1. gas-phase dissociative electron attachment e⁻ + SiH3(tBu) → SiH3⁻ + tBu: PBE0-D3(BJ)//ωB97X-D3(BJ) (remark: not checked against measurements) thermodynamic threshold (T = 0 K) 1.81 eV